1. rutile titania, F–F complex (F_O–F_O), charge 0, spin 1, about C2 symmetry, nucleus: Ti with 6 O at 1.91 to 2.00 Å, 3.56 Å from the atom with the most spin, mean of 2 alike: PBEsol on HSE06 geometries (remark: hardly checked against measurements for such a metal; much of the isotropic part may be the PAW potential's error; the orbital term is left out, and may be large) isotropic hyperfine parameter a for ⁴⁷Ti -0.56 MHz